DFT results

formula  case  method  remark  E_t − E_v (+2/0), ZnO [eV]  depth of the (+2/0) level below the ZnO conduction band minimum [eV]  +2/0 CTL referenced to the VBM of amorphous Al₂O₃ [eV]  E_C − E_t (+2/0, a-Al₂O₃) [eV]
O monovacancy near the interface of ZnO(112̄0) capped with amorphous Al₂O₃  site with 2 Al and 1 Zn neighbors in amorphous Al₂O₃, 0.5 Å away from interface 1  HSE06  one site in one model; one charge is only metastable; a lower structure may be missing; this method missed its lab check  3.46  -0.94  3.22  2.22